{"formula": "Tl2BaSnTe4", "sg": "I-42m", "xc": "r2SCAN+rVV10", "magnetic moment [μB/atom]": 0.00}